compound	case	theory	result
Si(OH)$_2$F-NHSiH$_3$ (silicon nitride cluster model) + H2O at the first intermediate of H$_3$PO$_4$-assisted Si-N cleavage in aqueous solution	3 further explicit waters, etchant at 1 mol/L, associative path; at this point: adduct	ωB97M-V/SMD//B3LYP-D4	Wiberg bond order between the central Si and the leaving N 0.78; net atomic charge of the silicon centre from intrinsic atomic orbitals 1.87 e; IAO partial charge of the leaving nitrogen atom -1.19 e
the third intermediate in the aqueous cleavage of the Si-N bond of Si(NH2)2F-NHSiH3 (a cluster model of silicon nitride) by NH2OH (by its O)	3 further explicit waters, etchant at 1 mol/L, associative path; at this point: adduct	ωB97M-V/SMD//B3LYP-D4	Wiberg bond order between the central Si and the leaving N 0.76; net atomic charge of the silicon centre from intrinsic atomic orbitals 1.80 e; IAO partial charge of the leaving nitrogen atom -1.19 e; WBI of the newly formed Si–O bond 0.70
the fourth transition state in the aqueous cleavage of the Si-N bond of Si(OH)2-NH in the ring Si(OH)2NH(SiH2NH)2 (a cluster model of silicon nitride) by water (helped by H3PO4)	3 further explicit waters, etchant at 1 mol/L, associative path; at this point: Si-N breaks	ωB97M-V/SMD//B3LYP-D4	Wiberg bond order between the central Si and the leaving N 0.21; net atomic charge of the silicon centre from intrinsic atomic orbitals 1.87 e; IAO partial charge of the leaving nitrogen atom -0.97 e
third transition state in the aqueous cleavage of the Si-N bond of Si(OH)3-NH2 (a cluster model of silicon nitride) by F⁻	1 further explicit water, etchant at 1 mol/L, associative path; at this point: H transfer	ωB97M-V/SMD//B3LYP-D4	Wiberg bond order between the central Si and the leaving N 0.39; net atomic charge of the silicon centre from intrinsic atomic orbitals 1.88 e; IAO partial charge of the leaving nitrogen atom -0.78 e
silicon nitride cluster model Si(NH$_2$)$_3$-NH$_2$ at the first transition state of its H$_3$PO$_4$-facilitated Si–N hydrolysis in water	3 further explicit waters, etchant at 1 mol/L, associative path; at this point: Si-O forms	ωB97M-V/SMD//B3LYP-D4	Wiberg bond order between the central Si and the leaving N 0.60; net atomic charge of the silicon centre from intrinsic atomic orbitals 1.79 e; IAO partial charge of the leaving nitrogen atom -0.80 e; Wiberg bond order of the Si–O bond being formed 0.07
the first transition state in the aqueous cleavage of the Si-N bond of Si(OH)3-NH2 (a cluster model of silicon nitride) by water	2 further explicit waters, in pure water, associative path; at this point: Si-O forms and 2 H transfers	ωB97M-V/SMD//B3LYP-D4	Wiberg bond order between the central Si and the leaving N 0.45; net atomic charge of the silicon centre from intrinsic atomic orbitals 1.85 e; IAO partial charge of the leaving nitrogen atom -0.76 e; Wiberg bond order of the Si–O bond being formed 0.39
transition state 2 of the Si(OH)$_3$-NH$_2$ + H$_2$PO$_4$⁻ reaction in water (Si-N cleavage, silicon nitride cluster model)	3 further explicit waters, etchant at 1 mol/L, associative path; at this point: Si-N breaks	ωB97M-V/SMD//B3LYP-D4	Wiberg bond order between the central Si and the leaving N 0.15; net atomic charge of the silicon centre from intrinsic atomic orbitals 1.91 e; IAO partial charge of the leaving nitrogen atom -0.83 e
first transition state in the aqueous cleavage of the Si-N bond of Si(OSiH3)(NH2)2-NHSiH3 (a cluster model of silicon oxynitride) by HF	3 further explicit waters, etchant at 1 mol/L, associative path; at this point: Si-F forms	ωB97M-V/SMD//B3LYP-D4	Wiberg bond order between the central Si and the leaving N 0.80; net atomic charge of the silicon centre from intrinsic atomic orbitals 1.82 e; IAO partial charge of the leaving nitrogen atom -1.19 e; Wiberg bond order of the Si–F bond being formed 0.09